First-principles data

With PBEsol, we obtain for the CaPd2InGa(100) surface in P4/nmm (8.7 Å film) a density of electronic states g(E) within roughly 0.2 eV on either side of the Fermi level of 0.499 states/eV per atom.
With r2SCAN, we obtain for Ge on the O site (Ge_O) (6-fold site) in SrRuO3 (SRO) in I4/mcm (1 in 24) a density of electronic states g(E) within roughly 0.4 eV on either side of the Fermi level of 0.275 states/eV per atom, a degree of spin polarisation around EF of -77.44 %, a net spin magnetisation per cell of 14.05 Bohr magnetons and a largest local magnetic moment (spin contribution) of 1.282 Bohr magnetons.
Calculations on TiRu5Si4 in P4/mmm with MACE-MPA-0 (machine-learned potential) yield a Hill-averaged shear modulus GH of 116.9 GPa, an aggregate Young's modulus Y (VRH) of 308.4 GPa, an elastic constant C11 of 510.8 GPa, an elastic constant C12 of 174.3 GPa, an elastic constant C13 of 175.8 GPa and an elastic constant C33 of 482.5 GPa.
With LDA, we obtain for a neutral Zn vacancy (V_Zn) (site 3 of 4) in AgCu4Zn8 in C2/m (26-atom cell, from the pure elements) (remark: doubtful: it includes the strain energy of another functional's geometry) a defect formation enthalpy ΔHf of 1.42 eV.